Computed values

Compound & Space group & Functional & Maximum atomic magnetic moment μ$_{max}$ [μ_B] & Spontaneous magnetization [T] \\
\hline
Pb$_8$MnZr$_7$O$_{24}$ & Pm$\bar{3}$m, #221 & r2SCANh & 2.64 & 0.00 \\